First-principles data

compound  case  method  remark  surface energy [J/m²]
the (100) surface of non-polar orthorhombic (Pbcn) Hf0.5Zr0.5O2  with water at a chemical potential of -1.0 eV from a free molecule's energy at 0 K, lowest termination found  r2SCAN+rVV10  this method missed its lab check  1.06